DFT results

Q: What does DFT (LDA) give for Pt2NbS5Se (space group P3m1) (remark: doubtful: it includes the strain energy of another functional's geometry)?
A: The ΔEf is -0.7 eV per atom.

Q: What does LAK give for Ag2SrP4 (space group I4/mmm)?
A: The density of states N(E) averaged over approximately EF ± 0.2 eV is 0.343 states/eV per atom.

Task: estimate the WC result for RhScSe (space group F-43m).
Answer: computed electronic band gap 0.0 eV

Task: estimate the r2SCAN+rVV10 result for Fe2Pb2OS2F2 (space group I4/mmm) (external pressure of 4 GPa).
Answer: density of states N(E) averaged over approximately EF ± 0.2 eV 0.226 states/eV per atom, electron spin polarization in an energy window around EF -99.17 % and largest atomic spin magnetic moment 3.518 Bohr magnetons